Simulation summary

Compound & Symmetry & Functional & Remark & net spin moment [μB/atom] \\
\hline
ordered Hg$_{0.75}$Zn$_{0.25}$Se & I-42m & DFT (r2SCAN) & - & 0.0 \\
NdPdZn & P-62m & DFT (r2SCAN) & 4f moments left out & 0.0 \\